At the PET-OMAD-S (machine-learned potential) level, orthorhombic In1 S6 Sr2 V1 [Pmm2] (at a pressure of 2 GPa) shows a volume of 22.9 Å3/atom.